Simulation summary

1. Ge substitutional at the S site of freestanding single-layer 2H-WS₂: rev-vdW-DF2 most stable charge with Fermi level in mid gap 0.00 e